First-principles data

triclinic BaAu₂SnSeO₃ (P1, triclinic) was studied in HSE06, where its computed VBM–CBM gap equals 1.83 eV.
Within PBEsol, tetragonal MnAg₅Al (P4/mmm, tetragonal) is found to have a computed VBM–CBM gap of 0.00 eV.
Within HSE06+D3(BJ), monoclinic SOI₂ (P2₁/c, monoclinic) (at 1 gigapascals) is found to have a computed VBM–CBM gap of 1.90 eV.
Within GW (G0W0 from PBE), monoclinic Mg₂CdZnO₄ (Pm, monoclinic) (+1.6% strain applied along the [100] axis) is found to have a computed VBM–CBM gap of 2.79 eV.
rhombohedral Y₅SeP₄ (R3̄m, rhombohedral) (cell parameters taken from Sc₅SeP₄) was studied in PBEsol, where its computed VBM–CBM gap equals 0.00 eV.
Within RS-DDH, PbB2Te4 (I422) is found to have a computed VBM–CBM gap of 1.05 eV.
Within HSE06, monoclinic cobalt metaborate (CoB₂O₄) (C2/c, monoclinic) (FM configuration) is found to have a computed VBM–CBM gap of 3.21 eV.
Within HSE06, tetragonal Fe₇Pd (I4/mmm, tetragonal) is found to have a computed VBM–CBM gap of 0.00 eV.
Within GW (G0W0 from r2SCAN), monoclinic K₄NiPdSe₄ (C2/m, monoclinic) (cell parameters taken from K₄NiPdTe₄) is found to have a computed VBM–CBM gap of 1.25 eV.
orthorhombic Pd₃Ni₄ (Imm2, orthorhombic) (FM) was studied in r2SCAN, where its computed VBM–CBM gap equals 0.00 eV.
tetragonal Sc₄In₃N₇ (I4/mmm, tetragonal) was studied in SOGGA11-X, where its computed VBM–CBM gap equals 3.37 eV.
Within PBE0-1/3, rhombohedral Ga₇P₄As₃ (R3m, rhombohedral) is found to have a computed VBM–CBM gap of 3.12 eV.